Computed values

A N_O center in monoclinic ZrO2 (3-coordinate O site, mean O–Zr bond length 2.09 Å, spin-only moments 1 μB (charge +4) and 0 μB (charge +3), charge +3 in a higher-lying local minimum) was studied in DD-r²SCAN (remark: it has rearranged away from the named sites; one charge is never the lowest (negative U); the host also self-traps holes; such barriers missed their lab check, and real ones can be far lower), where its ΔE_b for hole capture, q = +3 (classical, from potential energy curves along the configuration coordinate) equals 0.03 eV and its Marcus barrier for hole capture in charge state +3 equals 0.02 eV.

Within r²SCAN, the Si_Hf–Si_Hf pair in monoclinic HfO2 (total magnetic moment 1 μB for q = -1 and 0 μB for q = -2) (remark: one charge is never the lowest (negative U); the host also self-traps holes; such barriers missed their lab check, and real ones can be far lower) is found to have a ΔE_b for hole capture, q = -2 (classical, from potential energy curves along the configuration coordinate) of 1.78 eV and a Marcus barrier for hole capture in charge state -2 of 2.01 eV.

Ca on Ga's site next to a vacancy of O in β-Ga2O3 (C2/m) (on the O site with 3 Ga neighbours at a mean 1.91 Å and the Ga site with 6 O neighbours at a mean 2.00 Å, net spin 1 μB at charge +2 and 0 μB at charge +1, in a metastable form at charge +2) was studied in HISS (remark: the host also self-traps holes; such barriers missed their lab check, and real ones can be far lower), where its ΔE_b for hole capture, q = +1 (classical, from potential energy curves along the configuration coordinate) equals 0.05 eV and its Marcus barrier for hole capture in charge state +1 equals 0.06 eV.

Within r²SCAN, a vacancy of Si next to interstitial F in 4H-SiC (P63mc) (on the hexagonal site of Si, net spin 0 μB at charge +1 and 1 μB at charge 0) (remark: the same atoms are lower as another defect; the spin is unsure; such barriers missed their lab check, and real ones can be far lower) is found to have a ΔE_b for hole capture, q = 0 (classical, from potential energy curves along the configuration coordinate) of 0.04 eV and a Marcus barrier for hole capture in charge state 0 of 0.04 eV.

C on Si's site next to C on Si's site in diamond cubic Si (Fd-3m) (net spin 0 μB at charge 0 and 1 μB at charge -1) was studied in DD-r²SCAN (remark: the spin is unsure; may be a broken-symmetry spin state; the pair isn't bound at some charges; from an extrapolated curve; such barriers missed their lab check, and real ones can be far lower), where its ΔE_b for hole capture, q = -1 (classical, from potential energy curves along the configuration coordinate) equals 0.62 eV.

Be on Ga's site next to a vacancy of N in wurtzite GaN (P63mc) (net spin 0 μB at charge +2 and 1 μB at charge +1) was studied in HISS (remark: one charge is never the lowest (negative U); from an extrapolated curve; such barriers missed their lab check, and real ones can be far lower), where its classical barrier to electron trapping by the defect in charge state +2, from configuration-coordinate curves equals 0.49 eV.

The Al_Si–Sn_Si pair in alpha-quartz SiO2 (#154) (total magnetic moment 0 μB for q = -1 and 1 μB for q = -2) was studied in r²SCAN (remark: the same atoms are lower as another defect; the pair isn't bound at some charges; the carrier changes its orbital on the way; from an extrapolated curve; such barriers missed their lab check, and real ones can be far lower), where its classical barrier to electron trapping by the defect in charge state -1, from configuration-coordinate curves equals 0.35 eV, its Marcus barrier for electron capture in charge state -1 equals 0.33 eV and its Marcus barrier for hole capture in charge state -2 equals 2.47 eV.

The Si_Al–V_Al pair in AlN (total magnetic moment 2 μB for q = 0 and 1 μB for q = -1) was studied in r²SCAN (remark: from an extrapolated curve; such barriers missed their lab check, and real ones can be far lower), where its ΔE_b for hole capture, q = -1 (classical, from potential energy curves along the configuration coordinate) equals 0.56 eV.

Within HISS, the C_N–V_N pair in beta-Si3N4 (3-fold Si-coordinated N site (mean distance 1.73 Å) and 3-fold Si-coordinated N site (mean distance 1.74 Å), total magnetic moment 0 μB for q = 0 and 1 μB for q = -1) (remark: one vibration describes it poorly; from an extrapolated curve; such barriers missed their lab check, and real ones can be far lower) is found to have a classical barrier to electron trapping by the defect in charge state 0, from configuration-coordinate curves of 0.13 eV.

Within HISS, interstitial H next to interstitial O in bixbyite In2O3 (Ia-3) (net spin 1 μB at charge +2 and 0 μB at charge +1, in a metastable form at charge +1) (remark: the pair isn't bound at some charges; the host also self-traps holes; such barriers missed their lab check, and real ones can be far lower) is found to have a ΔE_b for hole capture, q = +1 (classical, from potential energy curves along the configuration coordinate) of 0.03 eV and a Marcus barrier for hole capture in charge state +1 of 0.03 eV.

Within HISS, the Ga_Zn–V_In pair in InGaZnO4 (#10) (cation-ordered model, 6-fold O-coordinated In site, mean neighbour distance 2.19 Å, spin moment 1 μB at charge +1 and 2 μB at charge 0, higher-energy local minimum at charge +1) (remark: may be a broken-symmetry spin state; one charge is never the lowest (negative U); the same atoms are lower as another defect; such barriers missed their lab check, and real ones can be far lower) is found to have a ΔE_b for hole capture, q = 0 (classical, from potential energy curves along the configuration coordinate) of 0.02 eV and a Marcus barrier for hole capture in charge state 0 of 0.02 eV.

Within r²SCAN, a Mg_Ti center in anatase TiO2 (total magnetic moment 1 μB for q = -1 and 0 μB for q = -2) (remark: one charge is never the lowest (negative U); such barriers missed their lab check, and real ones can be far lower) is found to have a classical barrier to electron trapping by the defect in charge state -1, from configuration-coordinate curves of 0.20 eV.